| compound | space group | case | theory | remark | result |
|---|---|---|---|---|---|
| cubic HfN (hafnium nitride) | #225 | freestanding nanowire (growth direction [110], diameter 0.8 nm), 14 atoms per repeat, as Hf7N7, 300 K, current along the wire | PBEsol on rescaled r2SCAN geometries | not checked against measurements | ballistic conductance 4.41 G₀; ballistic conductance per cross-sectional area 0.685 ×10¹⁵ S/m²; ratio to the bulk's ballistic conductance per area 0.586; ratio to the bulk's conductivity (at the same constant relaxation time) 0.190; share of the ballistic conductance in the majority spin channel 55 % |
| cubic Al2 Sc1 | #227 | freestanding nanowire (growth direction [110], diameter 0.95 nm), 21 atoms per repeat, as Al14Sc7, 300 K, current along the wire | r2SCAN | not checked against measurements; magnetic here, unlike the bulk, perhaps spuriously; another spin state competes | ballistic conductance (Fermi level shifted by -0.2 eV) 2.95 G₀; ballistic conductance (Fermi level shifted by -0.1 eV) 2.86 G₀; ballistic conductance (Fermi level shifted by +0.1 eV) 2.33 G₀; ballistic conductance (Fermi level shifted by +0.2 eV) 2.98 G₀ |
| trigonal Al3 Ni2 | #164 | freestanding nanowire (growth direction [0001], diameter 0.84 nm), 20 atoms per repeat, as Al12Ni8, 300 K, current along the wire | PBEsol on rescaled r2SCAN geometries | not checked against measurements | ballistic conductance 7.37 G₀; ballistic conductance per cross-sectional area 1.03 ×10¹⁵ S/m²; ratio to the bulk's ballistic conductance per area 2.23; ratio to the bulk's conductivity (at the same constant relaxation time) 1.18 |
| orthorhombic HfSi$_2$ (hafnium disilicide) | #63 | freestanding nanowire (growth direction [100], diameter 0.82 nm), 12 atoms per repeat, as Hf4Si8, 300 K, current along the wire | PBEsol + non-self-consistent spin-orbit coupling on rescaled r2SCAN geometries | not checked against measurements; partly reconstructed from the ideal cut | ballistic conductance 3.10 G₀; ballistic conductance per cross-sectional area 0.458 ×10¹⁵ S/m²; ratio to the bulk's ballistic conductance per area 1.24; ratio to the bulk's conductivity (at the same constant relaxation time) 0.530 |
| Al3Ir | P63/mmc | free-standing 0.79 nm diameter [10-10] nanowire, 24 atoms per repeat, as Al18Ir6, 300 K, current along the wire | RPBE on rescaled r2SCAN geometries | not checked against measurements | ballistic conductance 3.73 G₀; ballistic conductance per cross-sectional area 0.570 ×10¹⁵ S/m²; ratio to the bulk's ballistic conductance per area 2.24; ratio to the bulk's conductivity (at the same constant relaxation time) 1.50 |
| ScAl | Pm-3m | free-standing 0.47 nm diameter [100] nanowire, 3 atoms per repeat, as Al2Sc, 300 K, current along the wire | r2SCAN | not checked against measurements; the relaxation wasn't fully converged; magnetic here, unlike the bulk, perhaps spuriously | ballistic conductance (Fermi level shifted by -0.2 eV) 2.34 G₀; ballistic conductance (Fermi level shifted by -0.1 eV) 2.50 G₀; ballistic conductance (Fermi level shifted by +0.1 eV) 2.50 G₀; ballistic conductance (Fermi level shifted by +0.2 eV) 2.47 G₀ |
| cubic AuAl$_2$ (purple plague) | #225 | freestanding nanowire (growth direction [100], diameter 1.17 nm), 36 atoms per repeat, as Al24Au12, 300 K, current along the wire | RPBE on rescaled r2SCAN geometries | not checked against measurements; partly reconstructed from the ideal cut | ballistic conductance 7.60 G₀; ballistic conductance per cross-sectional area 0.528 ×10¹⁵ S/m²; ratio to the bulk's ballistic conductance per area 0.727; ratio to the bulk's conductivity (at the same constant relaxation time) 0.258 |
| hexagonal NbSi$_2$ (niobium disilicide) | #180 | freestanding nanowire (growth direction [0001], diameter 0.48 nm), 8 atoms per repeat, as Nb3Si5, 300 K, current along the wire | PBEsol + non-self-consistent spin-orbit coupling on rescaled r2SCAN geometries | not checked against measurements; partly reconstructed from the ideal cut; very sensitive to the Fermi level | ballistic conductance (Fermi level shifted by -0.2 eV) 0.808 G₀; ballistic conductance (Fermi level shifted by -0.1 eV) 0.995 G₀; ballistic conductance (Fermi level shifted by +0.1 eV) 1.73 G₀; ballistic conductance (Fermi level shifted by +0.2 eV) 2.79 G₀ |